Calculated properties

When PdMo (Pmma, orthorhombic) is calculated with r²SCAN, the K0 is 247 GPa.
We ran r²SCAN on Ga2Ca2Sr3 (C2/m, monoclinic) and found that its volume is 37.2 Å^3/atom.
We ran r²SCAN on BaLa2(Te3O8)(TeO3)2 (C2/c) and found that its E(VB) − E(VB−1) is 0.00 eV.
When MnKHP3O10 (C2/c, monoclinic) is calculated with HSE06, the largest sphere-integrated Mn moment magnitude is 3.35 Bohr magnetons.